Computed values

tetragonal LiCdAsS4 (I-4, no. 82); r2SCAN+rVV10; main component Vzz of the EFG tensor at Li: 0.037 ×10²¹ V/m²; ηQ(Li): 0.00; Li quadrupolar coupling magnitude: 0.035 MHz; position of the highest-frequency peak in the lithium NQR spectrum: 0.018 MHz; main component Vzz of the EFG tensor at Cd: 4.61 ×10²¹ V/m²; ηQ(Cd): 0.00
BeHI (Cmc21); r2SCAN+rVV10; main component Vzz of the EFG tensor at Be: -0.34 ×10²¹ V/m²; ηQ(Be): 0.72; Be quadrupolar coupling magnitude: 0.437 MHz; position of the highest-frequency peak in the beryllium NQR spectrum: 0.236 MHz; main component Vzz of the EFG tensor at H: 1.54 ×10²¹ V/m²; ηQ(H): 0.29